{"compound": "Be5Se2Te3", "space_group": "I-4m2", "method": "DFT-HSE06", "E_form [eV/atom]": -0.64}
{"compound": "BaZnO2", "space_group": "P3121", "system": "under uniaxial strain of -3.6% in the [0001] direction", "method": "r2SCAN+SOC", "calculated E_gap [eV]": 2.99}
{"compound": "Sr2PtSe", "space_group": "P4/mmm", "system": "on the lattice of Ba2PtSe", "method": "DFT-r2SCAN", "calculated smallest valence-to-conduction band gap at the same k-point [eV]": 1.392}
{"compound": "ordered CuIn0.5Ga0.5O2", "space_group": "P-6m2", "method": "PET-MAD-S 1.6 (machine-learned potential)", "polycrystalline shear modulus in the Voigt-Reuss-Hill approximation [GPa]": 47.29, "Young's modulus E in the Hill approximation [GPa]": 128.4, "C11 [GPa]": 197.0, "C12 [GPa]": 92.81, "C13 [GPa]": 108.4, "C33 [GPa]": 417.5}